DFT results

We ran ωB97M-V//r²SCAN+rVV10 on the reaction Hf-O-H* + SiH(NMe2)3 → Hf-O-SiH(NMe2)2* + HNMe2 (next cycle's ligand exchange; following O-H* + HfCl4 → O-HfCl3* + HCl and then O-HfCl3* + H2O → O-HfCl2(OH)* + HCl and then O-HfCl2(OH)* + H2O → O-HfCl(OH)2* + HCl and then O-HfCl(OH)2* + H2O → O-Hf(OH)3* + HCl; the grafted Hf is bonded to one O and one OH of the surface) on α-cristobalite SiO₂(101) with 4.9 Q3 silanols (single Si-OH) per nm² (1.63 nm² cell) (remark: not checked against measurements) and found that its pre-reaction adsorption energy, negative when bound is -1.11 eV, its energy change on going from the separated reactants to the separated products is -1.22 eV, its ΔE_rxn from the separated reactants to the separated products, at the most favourable site found is -1.46 eV, its energy of the adsorbed products relative to the separated reactants, before desorption is -1.78 eV and its energy required to desorb the gaseous product is 0.56 eV.

When interstitial oxygen in cubic BAs is calculated with DD-RSH-CAM (remark: a further charge may be stable; a lower state may be missing; this method missed its lab check), the only stable charge state q is 0.00 e.

We ran optB88-vdW//rev-vdW-DF2 on Zn(C₂H₅)₂* dissociation into Zn(C₂H₅)* and C₂H₅* on Zn-precovered Mo(110) (14.3 Zn/nm²) (1.12 nm² cell) (remark: the same calculation in rev-vdW-DF2 missed its lab check on clean surfaces' barriers) and found that its barrier height from the adsorbed reactant to the transition state is 0.12 eV, its transition-state energy relative to the gas-phase reactant is -0.61 eV and its TS energy shift, covered minus clean surface, gas-referenced is 1.09 eV.

When ferroelectric orthorhombic (Pca2_1) Hf₀.₂₅Zr₀.₇₅O₂ with 4.69% uncompensated oxygen vacancies (per O site) (stress-free, one quasi-random Zr24Hf8O61 cell) is calculated with DFT-LDA (remark: not checked against measurements), the K_VRH is 208 GPa and the Hill average of the shear modulus, μ_H is 106 GPa.

We ran ωB97X-D3(BJ) on the transition state of the gas-phase ligand exchange Ru(dmpd)2 + AlH3 → RuH(dmpd) + AlH2(dmpd) (singlet path, step 1 of 2; dmpd: 2,4-dimethylpentadienyl) and found that its imaginary-mode wavenumber (magnitude) is 212 1/cm, its r(Ru–Al) for the extra bond linking the two reactants is 3.24 Å, its MBO(Ru–Al) for the additional bond between reactants 1 and 2 is 0.14 and its sum of Hirshfeld atomic charges Σq over the fragment from reactant 1 is 0.39 e.

We ran HSE06-D3(BJ)//r²SCAN+rVV10 on the reaction O-H* + Hf(NMe2)4 → O-Hf(NMe2)3* + HNMe2 (Hf(NMe2)4 = tetrakis(dimethylamido)hafnium) at a full inhibitor layer of butylphosphonic acid (bound by BuPO3H2 + OH* → PC4H10O3* + H2O; 5.4 per nm²) on amorphous Al₂O₃ with 7.2 OH per 100 Å² of surface (1.11 nm² cell) (remark: not checked against measurements; from a constrained structure, not a true saddle; one patch of a glass that a learned potential made; the reference layer relaxed to a lower form; the slab has a lower form) and found that its E_TS relative to the separated reactants is 13.85 eV and its E_TS − E_IS, with the adsorbed state as initial state (IS) is 14.51 eV.

We ran detailed balance with unit sticking on rev-vdW-DF2 on CH₂CHCHCHCCH* on Al-terminated θ-CuAl₂(001) (remark: this method missed its lab check on binding energies) and found that its log10 of the rate constant for desorption in s⁻¹ at 200 °C is -13.2, its log10 of the rate constant for desorption in s⁻¹ at 300 °C is -7.4 and its log10 of the rate constant for desorption in s⁻¹ at 400 °C is -3.3.

When the nitrogen self-interstitial in β-Si₃N₄ (net spin 1 μB at charge 0 and 0 μB at charge -1, in a metastable form at charge 0) is calculated with HISS (remark: from an extrapolated curve; such barriers missed their lab check, and real ones can be far lower), the classical barrier to hole trapping by the defect in charge state -1, from configuration-coordinate curves is 0.12 eV.

When interstitial carbon in Al₇BN₈ (Cm, No. 8) (an ordered alloy, with the pure elements as reservoirs) is calculated with HSE (remark: a lower state may be missing; not checked against measurements), the defect formation energy at mid-gap is 4.09 eV, the stable charge state q at midgap E_F is 2 e, the formation energy in the +4 charge state with the Fermi level at the valence band maximum is -3.54 eV, the formation energy in the +2 charge state with the Fermi level at the valence band maximum is -0.96 eV, the formation energy in the 0 charge state with the Fermi level at the valence band maximum is 4.15 eV and the formation energy in the -1 charge state with the Fermi level at the valence band maximum is 7.67 eV.

When the reaction AsH3 → AsH2* + H* on bare (100)-oriented Ge surface reconstructed into a p(2×2) pattern of tilted dimers (1.28 nm² cell, gas at 10 Pa) is calculated with transition-state theory on HSE06-D3(BJ)//r²SCAN+rVV10 (remark: r2SCAN+rVV10 missed its lab check on sticking probabilities; a lower path may exist), the Arrhenius E_a of the reaction from the adsorbed state at 250 °C is 0.41 eV, the lg(k/s⁻¹) for the reaction starting from the adsorbed state, 250 °C is 8.3, the log10(k_−1/s⁻¹) for the reverse step at 250 °C is 2.0 and the log10 of the forward rate per site in s⁻¹ at 250 °C, ignoring the reverse reaction is 4.4.

We ran DD-PBE0 on H_i in a-In-Ga-Zn-O (In:Ga:Zn = 1:3:2) (168-atom sample no. 3, Fermi level at the conduction band minimum, against ½H2) (remark: a learned potential made the glass; the activation energy is too high, to judge by measurements) and found that its E_f + E_m (lowest formation energy, long-range migration barrier), q = +1 is 1.31 eV.

When InAs (F-43m) with C on 3.7% of the As sites (6.6×10²⁰ cm⁻³) (periodic array of neutral dopants, at the undoped r2SCAN+rVV10 lattice, site symmetry -43m) is calculated with r²SCAN (remark: not checked against measurements), the average C nearest-neighbor distance is 2.247 Å, the shift of C away from its nominal lattice site is 0.00 Å and the ⟨d_NN⟩ of the replaced atom in the pure host is 2.634 Å.

We ran PBEsol + Boltzmann transport with a constant mean free path on TiPdGe (Pnma, No. 62) (r2SCAN structure, axes b < a < c) (remark: not checked against measurements) and found that its three-axis average of the transverse orbital MR at a field-mean free path product of 100 T nm is 4.8 %, its three-axis average of the transverse orbital MR at a field-mean free path product of 1000 T nm is 160 %, its longitudinal Lorentz-force magnetoresistance Δρ/ρ_0 (three-axis mean, B × mean free path = 100 T nm) is 0.91 % and its longitudinal Lorentz-force magnetoresistance Δρ/ρ_0 (three-axis mean, B × mean free path = 1000 T nm) is 17 %.

When the (323)-twinned interface between two C11b MoSi₂ crystals is calculated with GGA-PBEsol (remark: not checked against measurements), the GB energy is 1.619 J/m2.

We ran rev-vdW-DF2 on gaseous Rh(hfac)(C2H4)2 (from the crystal with space group Pnma, 4 formula units per primitive cell) and found that its molecular dipole moment is 2.53 D, its lowest normal-mode frequency (harmonic) is 14 1/cm, its average Rh-O bond distance is 2.049 Å and its average Rh-C bond distance is 2.121 Å.

We ran ωB97M-V/SMD//B3LYP-D4 with 12 explicit outer waters plus a DLPNO-CCSD(T) correction found without them on the aqueous complexation reaction [Ga(H₂O)₆]³⁺ + C₂H₄NO₂⁻ = [Ga(C₂H₄NO₂)(H₂O)₄]²⁺ + 2 H₂O (ligand, in any protonation state: glycinate) (remark: the same calculation in ωB97M-V/SMD missed its lab check; the method's mean absolute error on like measurements is 2.3 log units) and found that its common logarithm of the equilibrium binding constant at 25 °C is 11.6.

When the S–Rb pair (neutral atoms, isolated) (lowest electronic state found, the interaction energy over the bare nuclei's repulsion) is calculated with scalar-relativistic r²SCAN (remark: not checked against measurements), the screening function φ(0.5 Å) is 0.0691, the screening function φ(0.6 Å) is 0.0467, the screening function φ(0.7 Å) is 0.0336, the screening function φ(0.8 Å) is 0.0253, the screening function φ(0.9 Å) is 0.0192 and the screening function φ(1 Å) is 0.0143.

We ran RPBE + harmonic transition-state theory on rescaled rev-vdW-DF2 geometries and vibrations on H diffusion into the Al/Sc-terminated Al₃Sc(111) surface (1.1 H atoms/nm², from its most stable site on the surface to that up to 2.15 Å deep, no tunneling) (remark: not checked against measurements) and found that its rate constant at 200 °C expressed as log₁₀(k/s⁻¹) is 6.0, its rate constant at 300 °C expressed as log₁₀(k/s⁻¹) is 7.3 and its rate constant at 400 °C expressed as log₁₀(k/s⁻¹) is 8.2.

We ran r²SCAN on a Hf atom (bonded to 6 O at 2.04 to 2.16 Å; 2.9 Å into the amorphous HfO2 from the electrode's outer plane) in a stack of amorphous HfO2 between Pt(111) electrodes (remark: one small model of the interface; the stack has a lower, rebuilt form) and found that its ground-state QTAIM charge of Hf is 2.65 e and its occupancy gain of the atom carrying the core hole (states within about ±1 eV of E_F) is 0.11.

We ran r²SCAN on Cu at the Σ5 (001) twist boundary in face-centred cubic Ir (substituting on the most compressed Ir site, one solute atom per 0.74 nm²) (remark: this method missed its lab check) and found that its solute segregation energy, referenced to a substitutional site in bulk Ir (negative values favour segregation) is -0.26 eV.

When crystalline GaAs (F-43m) containing 6.25 Zn_Ga impurities per hundred Ga sites (1.4×10²¹ cm⁻³) (periodic array of neutral dopants, at the undoped r2SCAN lattice, no spin-orbit coupling) is calculated with LAK on r²SCAN geometries (remark: the same calculation in HSE06 missed its lab check), the rigid-band blue shift of the absorption edge of the undoped host at the same hole density is 0.627 eV, the optical mass m_opt of the pristine host in the rigid-band approximation (RBA) at equivalent hole doping is 0.453 m0 and the unscreened plasma frequency ħω_p (rigid-band model of the undoped host, same hole density) is 2.05 eV.

When an In atom (bonded to 5 O at 2.08 to 2.33 Å) in amorphous oxide with a metal composition of In:Ga:Zn = 5:1:6 (defect-free, quenched sample 3) is calculated with r²SCAN (remark: such values missed their lab check, which had only other elements; a learned potential made the glass), the ¹¹⁵In quadrupole coupling C_Q (eQV_zz/h) is -211 MHz and the EFG tensor asymmetry is 0.11.

We ran RPBE on gold on the tantalum site in WC-type TaN (remark: not checked against measurements) and found that its relaxation volume is 4.1 Å^3, its rate of change of formation energy with (001) in-plane biaxial tensile strain is -214 meV/% and its ∂E_form/∂ε for [100] uniaxial loading with free lateral relaxation, tensile strain positive is -76 meV/%.

We ran optB88-vdW//rev-vdW-DF2 on Ti(N(CH3)2)2(CH3)Cl adsorbed on Al-terminated Al3Ti(110) (remark: the same calculation in rev-vdW-DF2 missed its lab check) and found that its formation energy w.r.t. Ti(s) + CH₄(g) + NH₃(g) + HCl(g) + H₂(g) is -0.27 eV.

When copper on the titanium site in Ti₂N (P4₂/mnm, No. 136) (rich limits set by the pure elements or spontaneous vacancies, ignoring other compounds) is calculated with RPBE on r²SCAN geometries (remark: not checked against measurements), the solution energy of Cu under Ti-rich conditions, relative to bulk Cu is 3.06 eV and the solution energy of Cu under N-rich conditions, relative to bulk Cu is 1.28 eV.

When H_i in a-In-Sn-Zn-O (In:Sn:Zn = 3:1:2) (145-atom sample no. 1, Fermi level at the conduction band minimum, against ½H2) is calculated with r²SCAN (remark: a learned potential made the glass; not checked against measurements; the trap may ionise in a larger cell; includes a lasting rearrangement of the glass), the formation energy of a hydroxyl with two nearby trapped electrons at the most stable site in charge state -1 is 0.10 eV.

We ran RPBE on Cu at the coincidence interface of Al(111) with Al2-terminated α-Al2O3(0001) (one solute atom per 0.83 nm², matched at 3:1 surface cells, rotated by 30°, Al2O3 strained by 2.8% and 2.8%) (remark: the same calculation in r2SCAN missed its lab check; an idealized interface, with no sites tried inside the Al2O3; the interface's composition is only metastable; the fracture surfaces are metastable; the conductor would break within itself first) and found that its Rice-Wang strengthening energy per solute atom (positive = strengthening, negative = embrittling), solute remaining on the Al surface is 0.08 eV.

When the reaction SiCl2(g) + Cl* → SiCl3* (insertion in a surface bond) at a surface Si atom on Cl-terminated Si(110) (1.25 nm² cell) is calculated with transition-state theory on rev-vdW-DF2//r²SCAN+rVV10 (remark: not checked against measurements; includes the strain of a crowded layer), the log10 of the reaction rate per free site in s⁻¹ from the gas at 1 Torr and 400 °C is -6.3, the log10 of the reaction rate per free site in s⁻¹ from the gas at 1 Torr and 600 °C is -4.6, the log10 of the reaction rate per free site in s⁻¹ from the gas at 1 Torr and 800 °C is -3.4, the log10 of the reaction rate per free site in s⁻¹ from the gas at 1 Torr and 1000 °C is -2.7, the log10 of the rate constant in s⁻¹ from the adsorbed state at 400 °C is 2.3 and the log10 of the rate constant in s⁻¹ from the adsorbed state at 600 °C is 4.3.

When the reaction N-H* + AlMe2(OiPr) → N-AlMe(OiPr)* + CH4 (first ligand exchange) on AlN(10-10) surface terminated by one NH₂ per top-layer Al and one H per top-layer N (0.93 nm² cell) is calculated with HSE06-D3(BJ)//r²SCAN+rVV10 (remark: not checked against measurements), the pre-reaction adsorption energy, negative when bound is -1.85 eV and the ΔE_rxn from the separated reactants to the separated products, at the most favourable site found is -3.07 eV.

We ran optB88-vdW//rev-vdW-DF2 on an adlayer of dmbd on Ru(0001) (1.02 nm² cell, dmbd: 2,3-dimethylbutadiene) (remark: not checked against measurements) and found that its average adsorption energy per adsorbate at a coverage of 1.0 nm⁻² (negative if bound) is -2.28 eV, its average adsorption energy per adsorbate at a coverage of 2.0 nm⁻² (negative if bound) is -2.08 eV and its average adsorption energy per adsorbate at a coverage of 2.9 nm⁻² (negative if bound) is -1.76 eV.

We ran r²SCAN on a Ga atom (bonded to 5 O; 3.83 Å from the defect) at an O vacancy (charge +2; the missing O was bonded to 1 In, 1 Ga and 1 Zn; nearest metals In at 2.1 Å, Ga at 2.3 Å, Zn at 2.4 Å, In at 3.0 Å and In at 3.4 Å) in amorphous InGaZnO₄ (remark: such values missed their lab check; a learned potential made the glass; the sign means little, as η is near 1) and found that its ⁷¹Ga quadrupole coupling constant (C_Q) is -24.0 MHz and its EFG tensor asymmetry is 0.92.

When an In atom (bonded to 6 O at 2.12 to 2.26 Å) in amorphous indium gallium oxide with an atomic In:Ga ratio of 1:5 (defect-free, quenched sample 2) is calculated with LAK on r²SCAN geometries (remark: such values missed their lab check, which had only other elements; a learned potential made the glass; the sign means little, as η is near 1), the ¹¹⁵In quadrupole coupling C_Q (eQV_zz/h) is 97 MHz.